DFT results

crystal, space group, experiment, functional, calculated band gap [eV]
alpha-tungstic oxide, P4/nmm, WO3 (phase not stated): band gap 2.6 eV (direct), DFT-LDA, 0.53